Computed values

DFT-r2SCAN predicts that MgB2TiO6 (space group R-3) has a calculated largest gap near EF of 3.409 eV and a calculated E_LUMO − E_HOMO of 3.409 eV. MEAM (force field) predicts that the (001) facet of Co3Pd2 (space group C2/m) (8.2 Å thick) has a surface energy per unit area of 2.19 J/m².